First-principles data

r2SCAN+rVV10 predicts that Pm-3m NdCd (110)/C2/m Y2Si2O7 (110) has a shortest interatomic distance across the interface of 2.31 Å and an interface dipole potential step ΔV of 0.72 eV.
r2SCAN+rVV10 predicts that P-4m2 AlGaAs2(100) [zincblende (110)] on F-43m InP(110) has an interfacial separation energy per unit area of 1.87 J m-2, a shortest interatomic distance across the interface of 2.37 Å and an interfacial dipole shift of 0.07 eV.